DFT results

## reaction MgHCl(g) → MgH(g) + Cl(g)
ωB97M-V//ωB97X-D3(BJ) results
remark: not checked against measurements
BDE at 0 K: 4.95 eV

## gas-phase dissociation AlMe2(tBu) → AlMe2 + tBu
PBE0-D3(BJ)//ωB97X-D3(BJ) results
remark: not checked against measurements
BDE at 0 K: 2.73 eV

## reaction HfClBr₃(g) → HfClBr₂(g) + Br(g)
r2SCAN-D4//ωB97X-D3(BJ) results
remark: not checked against measurements
BDE at 0 K: 4.57 eV

## gas-phase dissociation TiCpF → TiCp + F
r2SCAN-D4//ωB97X-D3(BJ) results
remark: not checked against measurements; a ground state's spin is unsure
BDE at 0 K: 6.79 eV